First-principles data

Within optB88-vdW, SnC (P63mc) (+1.6% uniaxial strain along [11-20], other dimensions held) is found to have a mean electron effective mass of 0.09 electron masses.

hexagonal Gd2O3 (P-3m1) (+1.5% biaxial strain in the (10-10) plane) was studied in DD-r²SCANH (remark: doubtful: the k-points may have missed a band edge, or a crossing of bands), where its computed band gap equals 6.1 eV. Experiment gives unstrained Gd2O3 (cubic, Ia-3) a band gap of 5.4 eV.